## AlN (000-1) surface, 2×2, Al adatoms, otherwise adsorbate-free, reaction NH2N(CH3)2(g) → NH2* + N(CH3)2* (dissociative adsorption; NH2 goes to the N rest atom and N(CH3)2 to the Al adatom) at an adatom and the nearest rest atom (bare Al and bare N), 1.00 nm² cell
r²SCAN+rVV10 results
d(N–N) at the TS (bond formed): 2.24 Å
d(N–Al) at the TS (bond formed): 1.90 Å
R(N-N) in the transition-state geometry, bond broken: 1.98 Å
lower limit of the transition-state imaginary frequency: 318 cm⁻¹